First-principles data

Experimentally, BNH3F3 (Pbca) has a density of 1.864 g/cm³ (orthorhombic). When BNH3F3 (Pbca) is calculated with r2SCAN+rVV10, the E above hull is 0.0 meV per atom, the cohesive energy E_c is 4.48 eV atom⁻¹ and the volumetric mass density is 2.03 g/cm³. We ran r²SCAN on DyPtF7 (P21/c) (remark: 4f levels left out) and found that its E above hull is 0.0 meV per atom, its volumetric mass density is 6.51 g/cm³ and its formation energy E_f calculated with spin–orbit coupling (SOC) is -2.875 eV atom⁻¹.